HSE06 predicts that Rb2PdO2 (Immm, orthorhombic) has a calculated energy gap of 3.06 eV.